According to r2SCAN+rVV10, the etch reaction 1/2 Y2O3(s) + 3 HCl(g) + 2 N2H4(g) → YCl3(N2H4)2(g) + 1.5 H2O(g) of Y$_{2}$O$_{3}$ bulk phase (Ia-3) has an overall reaction energy per atom removed of -1.79 eV.
According to RPBE//r2SCAN+rVV10, the etch reaction GaF3(s) + Hacnac(g) → GaF2(acnac)(g) + HF(g) (acnac = 4-iminopent-2-en-2-olate) of bulk GaF3 (R-3c) (remark: only r2SCAN+rVV10 has a lab check's verdict) has an overall reaction energy per atom removed of 0.35 eV.
According to r2SCAN+rVV10, the reaction Cd* + 2 F* + 2 HCOOH(g) → Cd vacancy + Cd(HCOO)2(g) + 2 HF(g) at a top Cd atom (originally bonded to 7 F) on CdF$_{2}$(111) slab (1.50 nm^2 surface supercell) (remark: this method missed its lab check on which materials etch) has an overall reaction energy per atom removed of 3.92 eV.
At the ωB97M-V//r2SCAN+rVV10 level, the etch reaction ZnF2(s) + 2 CH3COOH(g) → Zn(CH3COO)2(g) + 2 HF(g) of ZnF$_{2}$ bulk phase (P42/mnm) (remark: only r2SCAN+rVV10 has a lab check's verdict) shows an overall reaction energy per atom removed of 2.17 eV.
At the ωB97M-V//r2SCAN+rVV10 level, the etch reaction MnCl2(s) + HNMe2(g) → MnCl(NMe2)(g) + HCl(g) of MnCl$_{2}$ bulk phase (R-3m) (remark: only r2SCAN+rVV10 has a lab check's verdict) shows an overall reaction energy per atom removed of 3.88 eV.
According to r2SCAN+rVV10, the etch reaction ZnCl2(s) + SMe2(g) → ZnCl2(SMe2)(g) of ZnCl$_{2}$ bulk phase (Pna21) has an overall reaction energy per atom removed of 0.73 eV.
According to HSE06-D3(BJ)//r2SCAN+rVV10, the reaction Sn* + 4 F* + 4 HCOOH(g) → Sn vacancy + Sn(HCOO)4(g) + 4 HF(g) at a top Sn atom (originally bonded to 5 O and 1 F) on fluorinated rutile SnO$_{2}$(110) slab with 9.3 surface F per nm² (1.29 nm^2 surface supercell) (remark: r2SCAN+rVV10 missed its lab check on which materials etch; sensitive to the slab's thickness) has an overall reaction energy per atom removed of 5.44 eV.
According to rev-vdW-DF2//r2SCAN+rVV10, the reaction Ni* + 2 F* + 2 H2(g) → Ni vacancy + NiH2(g) + 2 HF(g) at a top Ni atom (originally bonded to 5 F) on NiF2(110) (1.20 nm² cell) (remark: r2SCAN+rVV10 missed its lab check on which materials etch; another spin state is close in energy; its electronic state is in doubt) has an overall reaction energy per atom removed of 5.98 eV.
At the HSE06-D3(BJ)//r2SCAN+rVV10 level, the etch reaction CaF2(s) + PMe3(g) → CaF2(PMe3)(g) of CaF$_{2}$ bulk phase (Fm-3m) (remark: only r2SCAN+rVV10 has a lab check's verdict) shows an overall reaction energy per atom removed of 3.67 eV.
According to rev-vdW-DF2//r2SCAN+rVV10, the etch reaction SrF2(s) + 2 CH3OH(g) → Sr(OCH3)2(g) + 2 HF(g) of SrF$_{2}$ bulk phase (Fm-3m) (remark: only r2SCAN+rVV10 has a lab check's verdict) has an overall reaction energy per atom removed of 5.58 eV.
At the r2SCAN+rVV10 level, the etch reaction CuCl(s) + 2 NH3(g) → CuCl(NH3)2(g) of CuCl bulk phase (F-43m) shows an overall reaction energy per atom removed of 0.29 eV.
At the HSE06-D3(BJ)//r2SCAN+rVV10 level, the reaction Zr* + 4 F* + Hacnac(g) → Zr vacancy + ZrF3(acnac)(g) + HF(g) (acnac = 4-iminopent-2-en-2-olate) at a top Zr atom (originally bonded to 6 F; already out on the surface, 6.4 Å from its lattice site) on fluorinated monoclinic ZrO2(-111), with 18.0 F per nm² (in a rebuilt form of the surface, 1.33 nm² cell) (remark: r2SCAN+rVV10 missed its lab check on which materials etch; the surface has many rebuilt forms, and lower ones may exist; the surface is metastable, as it has a lower form) shows an overall reaction energy per atom removed of 2.29 eV.
At the r2SCAN+rVV10 level, the etch reaction TiO2(s) + 4 Htfac(g) → Ti(tfac)4(g) + 2 H2O(g) (tfac = trifluoroacetylacetonate) of TiO$_{2}$ bulk phase (P42/mnm) shows an overall reaction energy per atom removed of 0.37 eV.
At the HSE06-D3(BJ)//r2SCAN+rVV10 level, the reaction Y* + 3 F* + 2 Si(CH3)3(OCH3)(g) → Y vacancy + YF(OCH3)2(g) + 2 SiF(CH3)3(g) at a top Y atom (originally bonded to 8 F) on YF$_{3}$(010) slab (1.66 nm^2 surface supercell) (remark: r2SCAN+rVV10 missed its lab check on which materials etch) shows an overall reaction energy per atom removed of 6.03 eV.
At the ωB97M-V//r2SCAN+rVV10 level, the etch reaction HfF4(s) + en(g) → HfF4(en)(g) (en = ethylenediamine) of HfF$_{4}$ bulk phase (C2/c) (remark: only r2SCAN+rVV10 has a lab check's verdict) shows an overall reaction energy per atom removed of 0.74 eV.
At the RPBE//r2SCAN+rVV10 level, the reaction Zr* + 4 F* + SiH4(g) → ZrHF3(g) + SiH3F(g) at the added Zr atom (originally bonded to 6 F) on β-ZrF$_{4}$(100) with one extra ZrF$_{4}$ unit (1.54 nm^2 surface supercell) (remark: r2SCAN+rVV10 missed its lab check on which materials etch) shows an overall reaction energy per atom removed of 0.93 eV.